Simulation summary

Q: What does DFT (LDA) give for rock-salt zirconium carbide (15 GPa)?
A: The density of electronic states g(E) within roughly 0.2 eV on either side of the Fermi level is 0.146 states/eV per atom.

Q: What does DFT-PBE give for Sr2MgReO6 in Fm-3m?
A: The density of electronic states g(E) within roughly 0.2 eV on either side of the Fermi level is 0.368 states/eV per atom, the spin polarisation near the Fermi level is 75.78 % and the max. atomic spin moment ms is 0.734 Bohr magnetons.